DFT results

r2SCAN+rVV10 run on Ag2MgGeSe4 in I-4, no. 82 finished: energy separation ΔE to the next valence band = 0.13 eV
r2SCAN meta-GGA run on Ca7H12Cl2 in P-6, no. 174 finished: energy separation ΔE to the next valence band = 0.00 eV
r2SCAN+rVV10 run on Sr3Se2S in Immm, no. 71 finished: energy separation ΔE to the next valence band = 0.00 eV
r2SCAN+rVV10 run on C14H10ClP in P21, no. 4 finished: energy separation ΔE to the next valence band = 0.00 eV
r2SCAN meta-GGA run on Y3AuS6 in P-1, no. 2 finished: energy separation ΔE to the next valence band = 0.02 eV
r2SCAN meta-GGA run on Tl2Ni3PtS6 in P-3m1, no. 164 finished: energy separation ΔE to the next valence band = 0.24 eV
r2SCAN+rVV10 run on BaH2Cl4 in Fddd, no. 70 finished: energy separation ΔE to the next valence band = 0.03 eV
r2SCAN+rVV10 run on FrK3S2 in Pmc21, no. 26 finished: energy separation ΔE to the next valence band = 0.08 eV
r2SCAN+rVV10 run on B17H17S2 in P-1, no. 2 finished: energy separation ΔE to the next valence band = 0.01 eV
r2SCAN+rVV10 run on C13H20Cl2N2Ru in Cc, no. 9 finished: energy separation ΔE to the next valence band = 0.00 eV
r2SCAN meta-GGA run on Ag4SiO4 in P42/n finished: energy separation ΔE to the next valence band = 0.00 eV
r2SCAN+rVV10 run on Rb2TiCl4F2 in C2/m, no. 12 finished: energy separation ΔE to the next valence band = 0.30 eV
r2SCAN+rVV10 run on Rb2Cu2ThTe4 in C2/m, no. 12 finished: energy separation ΔE to the next valence band = 0.20 eV
r2SCAN meta-GGA run on rutile-type silicon dioxide finished: energy separation ΔE to the next valence band = 0.80 eV
r2SCAN meta-GGA run on Ca7TiN6 in Ibam finished: energy separation ΔE to the next valence band = 0.06 eV
r2SCAN meta-GGA run on SrNi2S3 in P41212, no. 92 finished: energy separation ΔE to the next valence band = 0.02 eV
r2SCAN+rVV10 run on CsMgAsCl6 in P312, no. 149 finished: energy separation ΔE to the next valence band = 0.89 eV
r2SCAN+rVV10 run on AcHBr2 in P63/mmc, no. 194 finished: energy separation ΔE to the next valence band = 0.00 eV
r2SCAN+rVV10 run on Hg2CdS3 in Cmc21, no. 36 finished: energy separation ΔE to the next valence band = 0.00 eV
r2SCAN meta-GGA run on Ca4AsPO in I4mm, no. 107 finished: energy separation ΔE to the next valence band = 0.00 eV
r2SCAN+rVV10 run on C10H22 in P-1 finished: energy separation ΔE to the next valence band = 0.00 eV
r2SCAN meta-GGA run on chiolite Na5Al3F14 finished: energy separation ΔE to the next valence band = 0.00 eV
r2SCAN+rVV10 run on FrNa2NbSe4 in I-42m finished: energy separation ΔE to the next valence band = 0.00 eV
r2SCAN+rVV10 run on VO2F (vanadium dioxyfluoride) in Pbcm, no. 57 finished: energy separation ΔE to the next valence band = 0.05 eV
r2SCAN meta-GGA run on Ca2Al2Hf2O9 in Pbcn, no. 60 finished: energy separation ΔE to the next valence band = 0.00 eV
r2SCAN+rVV10 run on Cs5In(P2Se6)2 in P42/m, no. 84 finished: energy separation ΔE to the next valence band = 0.06 eV
r2SCAN+rVV10 run on CsGeIBr2 in P4/mmm, no. 123 finished: energy separation ΔE to the next valence band = 1.79 eV
r2SCAN+rVV10 run on Cs2RbNbBr8 in P2/m, no. 10 finished: energy separation ΔE to the next valence band = 0.31 eV
r2SCAN+rVV10 run on C12H10N4O2 in P21/c, no. 14 finished: energy separation ΔE to the next valence band = 0.00 eV
r2SCAN+rVV10 run on C6HF3N4 in P212121 finished: energy separation ΔE to the next valence band = 0.00 eV
r2SCAN+rVV10 run on C18H12Br2 in P21/c, no. 14 finished: energy separation ΔE to the next valence band = 0.00 eV
r2SCAN+rVV10 run on GeS (germanium monosulfide) in P3m1, no. 156 finished: energy separation ΔE to the next valence band = 1.77 eV